Calculated properties

* Au₇Pb (space group Fm3̄m): DFT-LDA V/N 18 Å3/atom
* Sr₃Al₂O₆ (space group I4/mmm), under biaxial strain of +2.4% in the (100) plane: SevenNet-0 (machine-learned potential) V/N 14 Å3/atom